Computed values

BaYCuSe3 (#63)
functional: r2SCAN+rVV10
density: 5.73 g/cm³
energy above competing phases: -60 meV/atom
cohesive energy: 4.99 eV/atom